- polar orthorhombic (Pca21) HfO2 with Y on 6.25% of the cation sites and Ta on 6.25% of the cation sites, clamped to the polar phase's (001) plane at -2% biaxial strain, in its own lowest orientation, one quasi-random Hf28Y2Ta2O64 cell: HSE06 on r²SCAN+rVV10 geometries (remark: not checked against measurements) relative energy (polar Pca2_1 film = 0) -32.9 meV per formula unit
- bare GaN(10-10) surface, ordered monolayer of the alcohol C18H38O (R-OH → RO* + H*, R = octadecyl, H* on a surface anion), coverage 3.04 molecules nm⁻², 1 per surface cell: BEEF-vdW on rev-vdW-DF2 geometries (remark: not checked against measurements) reaction energy per molecule relative to the uncoated surface and gas-phase molecules (negative = favorable) -3.29 eV
- cubic dysprosium(III) oxide, P_O center: DD-RSH-CAM (remark: this method missed its lab check) max. stable charge state q 7 e
- amorphous In-Ga-Zn-O (In:Ga:Zn = 2:1:2), nearest metal to an H on metal at an O vacancy holding one H (charge +1): HSE06 on r²SCAN geometries (remark: such values missed their lab check; a learned potential made the glass; some sites include a lasting rearrangement of the glass) ⁶⁷Zn nuclear quadrupole coupling constant C_Q (mean absolute value, 8 sites with Zn in that position) 21.9 MHz, smallest absolute ⁶⁷Zn NQCC (C_Q) of 8 sites with Zn in that position 16.7 MHz, upper end of the range of ⁶⁷Zn C_Q magnitudes across 8 sites occupied by zinc 28.3 MHz, site-to-site variation in the absolute ⁶⁷Zn quadrupole coupling constant C_Q (1σ, 8 zinc sites) 4.1 MHz, mean absolute ⁷¹Ga quadrupolar coupling constant C_Q over 9 sites where that atom is Ga 15.8 MHz, lowest absolute value of e²qQ/h (C_Q) for ⁷¹Ga among 9 such sites occupied by gallium 7.3 MHz
- adsorbed Pt atom (Pt_ad) on free-standing monolayer 1T-HfSe2: rev-vdW-DF2 (remark: depends on the cell's size; such values missed their lab check) (+2/+1) thermodynamic transition level above the valence band edge -0.38 eV, (+2/+1) thermodynamic transition level below the conduction band edge 0.95 eV, defect level ε(+2/+1) with respect to the vacuum level -6.07 eV, (+1/0) thermodynamic transition level above the valence band edge -0.58 eV, (+1/0) thermodynamic transition level below the conduction band edge 1.14 eV, defect level ε(+1/0) with respect to the vacuum level -6.27 eV
- bare Ru(0001) slab, surface Ru atom (bonded to 9 Ru, and to O of the adsorbate; 0.1 Å above the adsorbate-free surface's top heavy atom; one of 3 alike) beside intact adsorbed Hf(OiPr)4, surface coverage 0.63 nm⁻²: RPBE ΔSCF on r²SCAN+rVV10 geometries (remark: its lab check passed, but had no case like this) Ru 3d5/2 BE (vs. E_F, one-point calibration to experiment) 279.84 eV, Ru 3d5/2 core-level shift with respect to the substrate line -0.15 eV
- bare rutile TiO2(110), ordered monolayer of the carboxylic acid C12H22O2 (R-COOH → RCOO* + H*, R = undec-10-enyl, H* on a surface anion), coverage 3.49 molecules nm⁻², 2 per surface cell: r²SCAN+rVV10 on rev-vdW-DF2 geometries (remark: not checked against measurements; sensitive to the slab's thickness; protons moved, so the layer isn't quite the equation's product) reaction energy per molecule relative to the uncoated surface and gas-phase molecules (negative = favorable) -2.59 eV
- aqueous F⁻ etching of the Si-N bond in the SiF2-NH segment of the cyclic silicon nitride model cluster SiF2NH(SiH2NH)3, 3 additional explicit H₂O, etchant at 1 mol L⁻¹, alternative pathway (associative) rather than the lowest found: r²SCAN-D4/SMD//B3LYP-D4 (remark: this method missed its lab check; ωB97M-V's Si-N barriers are far below those from measured etch rates) maximum Gibbs energy rise from the reactants or any minimum to a later transition state at 25 °C 63.7 kJ/mol
- C54 TiSi2 (113) twin boundary with W substituting for Si, 1.4 solutes/nm², a < b < c setting: r²SCAN + Landauer transport (remark: this method missed its lab check on pure metals' clean boundaries; may not be converged) added area-specific resistance vs. the undoped boundary 0.040 fΩ m², RA 1.72 fΩ m², mean reflection coefficient for electrons 50.8 %, Landauer conductance divided by cross-sectional area 0.2959 ×10¹⁵ S/m²
- HCOOH* dissociation to COOH* and H* on the Mo(110) surface with 2.3 preadsorbed EtCp ligands per nm², supercell area of 1.75 nm²: harmonic transition-state theory on RPBE//rev-vdW-DF2 (remark: the barrier may be far too high, as the path may not begin at the reactant's lowest pose; any barrier to entering the layer is left out) log10 of the reactive sticking coefficient at 300 °C, neglecting site blocking by the layer -6.0
- α-Ga2O3 (R-3c) with Ta at 6.25% of the Ga positions and a dopant density of 2.6 × 10²¹ /cm³, periodically repeated neutral dopants, lattice constants fixed at the undoped r2SCAN values, no SOC: TASK on r²SCAN geometries (remark: not checked against measurements; dopant states pin the Fermi level, so the carrier count is an estimate) mag. moment/dopant 1.92 μ_B, local magnetic moment of Ta 1.41 μ_B, spin magnetic moment on the atoms coordinating Ta -0.05 μ_B
- diamond(100)-(2×1), with one H on each dimer atom, after replacing 15.8 H per nm² by F, reaction H(surface) + 1/2 F2(g) → F(surface) + 1/2 H2(g), 1.01 nm² supercell: RPBE//r²SCAN+rVV10 (remark: r2SCAN+rVV10 missed its lab check on metals) mean ΔE_rxn from zero up to this coverage -1.45 eV
- reactant complex of the gas-phase oxygen transfer NbCp(CO)3 + N2O → NbOCp(CO)3 + N2, S = 0: r²SCAN-D4//ωB97X-D3(BJ) (remark: not checked against measurements) relative enthalpy at 298 K (vs. separated reactants) -34.5 kJ/mol
- magnesia, Pd_Mg center, charge +1, spin 1/2, about D4h symmetry, nucleus: Mg with 6 O at 2.05 to 2.11 Å, 4.26 Å from the atom with the most spin, mean of 2 alike: DD-PBE0 on HSE06 geometries ²⁵Mg quadrupolar coupling constant C_Q -2.47 MHz, net unpaired spin inside the atomic Voronoi polyhedron 0.008 electrons
- bare (-111) surface of monoclinic ZrO2, I atom (in I3Ti; bonded to Ti, and to 2 Zr of the surface) of reacted TiI4 (split into I3Ti (on O and Zr) and I (on Zr)), surface coverage 0.75 nm⁻²: PBEsol ΔSCF on r²SCAN+rVV10 geometries (remark: its lab check passed, but had no case like this; other products may be lower) I 3d5/2 binding energy (referenced to the vacuum level of the adsorbate-free surface, calibrated to one measured line) 624.60 eV
- HfZrO4 (space group Pc), Si on Hf's site next to a vacancy of O, on the O site with 2 Hf + 1 Zr neighbours at a mean 2.11 Å, net spin 0 μB at charge 0 and 1 μB at charge -1, in a metastable form at charge -1: HISS (remark: it has rearranged away from the named sites; such values missed their lab check) structural relaxation energy of the q = 0 state from the atomic positions of the q = -1 state 0.97 eV, S_HR in charge state 0, from the geometry of charge state -1 20, effective phonon energy ħΩ in charge state 0, along the 0/-1 configuration coordinate 41 meV, structural relaxation energy of the q = -1 state from the atomic positions of the q = 0 state 0.91 eV, S_HR in charge state -1, from the geometry of charge state 0 19, effective phonon energy ħΩ in charge state -1, along the 0/-1 configuration coordinate 41 meV
- Ga2O3 in the amorphous state, Ga atom (bonded to 4 O; 3.78 Å from the defect) at an O vacancy (charge +2; the missing O was bonded to 2 Ga; nearest metals Ga at 2.5 Å, Ga at 2.9 Å, Ga at 3.2 Å, Ga at 3.4 Å and Ga at 3.6 Å): DFT (r2SCAN) (remark: not checked against measurements; a learned potential made the glass; includes a lasting rearrangement of the glass; without the cell's charged background, about 0.2 eV higher per unit of positive charge; with the core hole its sign may differ) initial-state ΔBE(Ga 1s) vs. the Ga mean in the defect-free film -0.38 eV, initial-state ΔBE(Ga 1s) vs. the same atom without the defect -0.07 eV
- amorphous Si2N2O with 1.7 NH2, 3.4 OH and 3.4 NH per nm², etch step (*O)SiF3 + HF(g) + HF(g) → *OH + HF(g) + SiF4(g) (HF breaking the last Si-O back bond, with a second HF as the proton's relay; once the site has reacted with 2 HF; the site also has a dative bond to *NH2), at the Si that starts bonded to F at 1.64, F at 1.64, F at 1.67, N at 1.75 and O at 1.77 Å, whose 1.77 Å bond breaks, 1.18 nm² cell: rev-vdW-DF2//r²SCAN+rVV10 (remark: not checked against measurements; one patch of a glass that a learned potential made; one site of one small amorphous model; the reference surface relaxed to a lower form; the surface is metastable, as it has a lower form) overall reaction energy at the best site identified (reactants and products both separated) -0.45 eV
- aluminium nitride, Li_Al–Mg_Al complex, charge 0, spin 3/2, about Cs symmetry, nucleus: Al with 4 N at 1.87 to 1.89 Å, 5.0 Å from the atom with the most spin, mean of 2 alike: DD-PBE0 on HSE06 geometries ²⁷Al quadrupolar coupling constant 3.65 MHz, net unpaired spin inside the atomic Voronoi polyhedron -0.002 electrons
- reaction Ni(PF3)* → Ni* + PF3* on Ni-terminated δ-Ni2Si(100) (axes b < a < c) precovered with 15.3 Si per nm², supercell area of 1.05 nm²: harmonic transition-state theory on r²SCAN+rVV10//rev-vdW-DF2 (remark: the same calculation in rev-vdW-DF2 missed its lab check on clean surfaces' barriers) log10(k_f/s⁻¹) at 200 °C 1.1, log10(k_f/s⁻¹) at 300 °C 3.3, log10(k_f/s⁻¹) at 400 °C 4.9, log10 of the site-normalized backward rate constant in s⁻¹ at unit coverages, 300 °C 10.3
- intermediate in the aqueous oxidation of the Si-H bond of Si(SiH3)F2-H (a cluster model of silicon) by ClO⁻, 3 further explicit waters, etchant at 1 mol/L, multistep oxidation; at this point: adduct: B3LYP-D4/C-PCM length of the Si–H bond to the leaving group 1.481 Å, d(Si–O) of the new bond 1.821 Å, angle between the newly formed bond and the leaving-group bond 92 degrees
- amorphous GeSe, reaction Ge-Ge + NH3 → Ge-NH2 + H-Ge of one molecule with one Ge-Ge bond, at one 2.47 Å bond picked as typical, with the attacked Ge bonded to 2 Se and 2 Ge, and the leaving Ge to 2 Se and 2 Ge at angles of 91°, 102° and 151° to the bond: r²SCAN+rVV10 (remark: this method missed its lab check on reaction energies; a learned potential made the glass) reaction free energy ΔG (T = 25 °C, p = 1 bar for each gas) 2.14 eV, reaction free energy ΔG (T = 400 °C, p = 1 bar for each gas) 2.71 eV, reaction free energy ΔG (T = 900 °C, p = 1 bar for each gas) 3.40 eV
- a Ga vacancy near the interface of HfO2 on GaAs(110), 3.3 Å into the GaAs from interface 2, the lower (110) face of GaAs against HfO2, at a site bonded to 4 As: TASK (remark: one site in one model; the same calculation in HSE06 missed its lab check) thermodynamic charge transition level ε(-2/-3) referenced to the GaAs valence band maximum 0.57 eV
- a-In-Ga-O (cation ratio In:Ga = 1:2), O atom (bonded to 2 In and 2 Ga; 3.40 Å from the defect) at interstitial H (charge +1; as a hydroxyl; nearest metals Ga at 2.3 Å, Ga at 2.5 Å, Ga at 2.6 Å, In at 2.8 Å and In at 2.9 Å): DFT (r2SCAN) (remark: such values missed their lab check; a learned potential made the glass) C_Q (e²qQ/h) of ¹⁷O 1.59 MHz, quadrupolar asymmetry parameter η_Q 0.29
- monoclinic hafnium dioxide, Ca_Hf–W_Hf complex, lowest-energy structure taken separately for each charge: DD-r²SCAN (remark: not checked against measurements) Ω_rel at q = 0 1.3 Å^3, dE_f/dε for biaxial strain in the (001) plane, tension positive, q = 0 -58 meV/%, strain derivative of the defect formation energy under uniaxial tension along [100], charge state 0 -27 meV/%
- bare Pd(111) slab, C atom (bonded to 3 C, and to Pd of the surface) of intact adsorbed Ru(EtCp)2, surface coverage 0.95 nm⁻²: RPBE ΔSCF on r²SCAN+rVV10 geometries (remark: not checked against measurements; partly dissociated, with a bond stretched by over 18%) core-level C 1s binding-energy shift (relative to C bonded to 3 C and Ru in gaseous Ru(EtCp)2, after adding the adsorbate-free surface's work function) -0.78 eV
- clean GaAs(111)B-2×2, reaction H2S(g) → SH* + H* (dissociative adsorption) at two atoms of one trimer (bare As and bare As), 1.66 nm² cell: r²SCAN+rVV10 (remark: other bonds change too) zero-point energy correction to the reaction energy from the separated reactants to the product 0.04 eV
- α-aluminium oxide (space group R-3c), Ir_i center, net charge +1 e: DFT (r2SCAN) (remark: such values missed their lab check) O 1s initial-state CLS (binding-energy scale, perfect-crystal reference) of one atom at a distance of 3.0 Å from the defect centre 0.47 eV, initial-state contribution to the O 1s XPS binding-energy shift from the pristine crystal, averaged over 2 atoms 3.6 Å from the defect centre 0.74 eV, O 1s initial-state CLS (binding-energy scale, perfect-crystal reference) of one atom at a distance of 3.8 Å from the defect centre 0.65 eV
- perovskite BaZrO3 supercell of 8 formula units with 2 O replaced by N and another 1 O removed, min-energy config. found, stress = 0, SG Pm, axes a_pc ≤ b_pc ≤ c_pc: DFT (PBEsol) (remark: not checked against measurements; functionals disagree on whether it's polar; its symmetry isn't settled; includes local shifts around the defects) mean polar displacement Δ_Zr along a 0.000 Å, mean Zr polar displacement along the b axis 0.013 Å, polar displacement parallel to c averaged over zirconium sites 0.009 Å
- the reaction PtF4* → PtF3* + F* on Pt(111): optB88-vdW//rev-vdW-DF2 (remark: this method puts whole depositions too far uphill) surface reaction energy ΔE, each adsorbate in its own cell 0.05 eV
- monoclinic (P21/c) Hf0.5Zr0.5O2 with Y on 9.38% of the cation sites and V on 9.38% of the cation sites, stress-free, one quasi-random Hf13Zr13Y3V3O64 cell: HSE06 on r²SCAN+rVV10 geometries (remark: not checked against measurements; the polar phase is strongly distorted) ΔE_HOMO relative to the polar Pca2_1 phase, aligned at the anions 0.09 eV, conduction band minimum relative to that of the polar Pca21 phase (aligned at the anions) -0.04 eV
- inward diffusion of O at the Si-terminated tetragonal WSi2(112) surface, 1.2 O atoms/nm², from its most stable site up to 2.15 Å deep to that 2.15 to 4.3 Å deep: rev-vdW-DF2 (remark: not checked against measurements; a host atom moved far off its site; not the effective barrier, as the route passes a lower minimum that would trap the atom) transition-state energy relative to the initial state, excluding zero-point energy 1.21 eV